{"compound": "IGZO", "space_group": "P2/m, monoclinic", "system": "nearest-neighbor Mg_Zn–V_Zn pair, Ga and Zn arranged in rows, defect charge -1, total spin 1/2, approximate point group C1", "method": "DD-PBE0 on HSE06 geometries", "remark": "this charge is never the stable one", "spin population summed over all Ga atoms [electrons]": -0.01, "spin population summed over all In atoms [electrons]": 0.00, "spin population summed over all Mg atoms [electrons]": 0.00, "spin population summed over all O atoms [electrons]": 1.01, "spin population summed over all Zn atoms [electrons]": 0.01}
{"compound": "monoclinic gallium oxide", "system": "N_O, defect charge +2, S = 1/2, O position (3 × Ga, d_avg = 1.91 Å), ~C1 point symmetry", "method": "PBEsol on HSE06 geometries", "spin population summed over all Ga atoms [electrons]": 0.02, "spin population summed over all N atoms [electrons]": 0.62, "spin population summed over all O atoms [electrons]": 0.36}
{"compound": "wurtzite GaN", "space_group": "P63mc", "system": "P on N's site next to interstitial H, charge 0, spin 1/2, about Cs symmetry", "method": "HSE06", "remark": "this charge is never the stable one", "spin population summed over all Ga atoms [electrons]": 0.26, "spin population summed over all H atoms [electrons]": 0.36, "spin population summed over all N atoms [electrons]": 0.22, "spin population summed over all P atoms [electrons]": 0.16}